Task: estimate the HSE06 result for wurtzite-derived Zn2PN3.
Answer: complexity factor of the electrons in HSE06 1, electron mass in HSE06, in the lightest direction 0.32 mₑ, electron mass in HSE06, in the heaviest direction 0.39 mₑ, least vertical distance from the electrons' band to the next, near its edge, in HSE06 1.89 eV, assured complexity factor of the electrons in HSE06 1 and assured density-of-states mass of the electrons in HSE06 0.34 mₑ

Q: What does r2SCAN+rVV10 with HSE06 band edges give for α-GaGeTe(0001) with an orthorhombic Ca3AsN(110) overlayer?
A: The valence offset (film less substrate) is 0.258 eV and the conduction offset (film less substrate) is 1.08 eV.

Q: What does r2SCAN+rVV10 with HSE06 band edges give for the fcc Cu(111)/hexagonal LaSeF(0001) contact (remark: this method failed a lab check: a barrier's change between two metals on one substrate)?
A: The electron barrier is 0.00874 eV and the hole barrier is 2.44 eV.

Q: What does r2SCAN+rVV10 give for P42/mnm ZnF2(110) on F-43m ZnS(110)?
A: The work of separation is 0.763 J/m², the shortest distance across is 1.93 Å and the interface dipole is 0.507 eV.

Task: estimate the r²SCAN result for the Sb/BeTe(001) metal-semiconductor junction.
Answer: interface energy 0.706 J/m²

Task: estimate the r2SCAN+rVV10 result for chalcopyrite CuInTe2(110) grown on wurtzite-derived Mg2PN3(100).
Answer: work of separation 0.464 J/m², shortest distance across 2.25 Å and interface dipole 0.984 eV

Task: estimate the r2SCAN+rVV10 result for P63/mmc Hf(0001) on P-3m1 La2O3(0001).
Answer: shortest distance across 2.08 Å and interface dipole 2.41 eV

Task: estimate the r2SCAN+rVV10 result for Nb(110) deposited on TiAl-terminated Ti3AlN(111) (antiperovskite type).
Answer: work of separation 4.58 J/m², work of adhesion (at most twice the metal's surface energy) 4.58 J/m², contact angle 32.2 degrees and spacing 2.30 Å

Q: What does r2SCAN+rVV10 give for tetragonal YSi2(001) grown on tetragonal ZrO2(001) (remark: this method failed a lab check: work of separation)?
A: The work of separation is 0.849 J/m².

Task: estimate the r2SCAN+rVV10 with HSE06 band edges result for hexagonal MgTe(10-10) with a hexagonal CdSe(11-20) overlayer.
Answer: valence offset (film less substrate) -0.00142 eV and conduction offset (film less substrate) -1.66 eV

Q: What does r2SCAN+rVV10 give for SrPd2P2 (I4/mmm)?
A: The bulk modulus is 118 GPa.

Q: What does r2SCAN+rVV10 with HSE06 band edges give for the cubic YP(100)/cubic BeSe(110) contact (remark: this method failed a lab check: a barrier's change between two metals on one substrate)?
A: The electron barrier is 1.36 eV and the hole barrier is 1.98 eV.

Q: What does r2SCAN+rVV10 give for monoclinic Nb2O5(111) grown on monoclinic YNbO4(010)?
A: The work of separation is 0.949 J/m², the shortest distance across is 2.08 Å and the interface dipole is 0.605 eV.

Q: What does HSE06 give for Ba3Ga4O9 (P-1)?
A: The complexity factor of the electrons in HSE06 is 1, the electron mass in HSE06, in the lightest direction is 0.37 mₑ, the electron mass in HSE06, in the heaviest direction is 0.41 mₑ, the least vertical distance from the electrons' band to the next, near its edge, in HSE06 is 1.64 eV, the assured complexity factor of the electrons in HSE06 is 1 and the assured density-of-states mass of the electrons in HSE06 is 0.39 mₑ.

Task: estimate the r2SCAN+rVV10 with HSE06 band edges result for the cubic ScAl3(100)/cubic GaSb(100) contact (remark: this method failed a lab check: a barrier's change between two metals on one substrate).
Answer: electron barrier 0.473 eV and hole barrier 0.141 eV

Q: What does r2SCAN+rVV10 give for Pt3Sn(111) on Al2O3(0001) (corundum structure)?
A: The spacing is 2.29 Å.

Task: estimate the r2SCAN+rVV10 with HSE06 band edges result for orthorhombic GeS(100) with a tetragonal BaSe3(101) overlayer, lattice match 2.
Answer: valence offset (film less substrate) -0.0978 eV and conduction offset (film less substrate) 0.0710 eV

Q: What does r2SCAN+rVV10 with HSE06 band edges give for Fmmm Cs2P3(111) on Pnma YF3(010)?
A: The valence offset (film less substrate) is 7.51 eV and the conduction offset (film less substrate) is -1.41 eV.

Q: What does r2SCAN+rVV10 give for tetragonal LaOCl(001) grown on hexagonal MoSe2(0001), lattice match 2?
A: The work of separation is 0.251 J/m², the shortest distance across is 3.49 Å and the interface dipole is 0.0629 eV.

Task: estimate the dielectric-dependent PBE0 result for a film of Ho0.7Si0.3O1.65 on GaN (remark: a learned potential made the glass; 4f levels left out).
Answer: computed insulator gap 6.36 eV

Q: What does r2SCAN+rVV10 give for hexagonal HfB2(0001) grown on cubic Yb(100)?
A: The work of separation is 3.95 J/m² and the shortest distance across is 2.53 Å.

Task: estimate the r2SCAN+rVV10 result for tetragonal Cr5B3(112) grown on fcc Au(110).
Answer: work of separation 3.43 J/m², shortest distance across 2.12 Å and contact potential -0.0786 eV

Task: estimate the r2SCAN+rVV10 result for monoclinic ZrTe3(10-1) grown on bcc W(110), lattice match 2.
Answer: work of separation 2.38 J/m², shortest distance across 2.69 Å and contact potential -0.365 eV

Q: What does r2SCAN+rVV10 with HSE06 band edges give for the fcc Pb(100)/orthorhombic SrCO3(101) contact (remark: this method failed a lab check: a barrier's change between two metals on one substrate)?
A: The electron barrier is 2.73 eV and the hole barrier is 3.67 eV.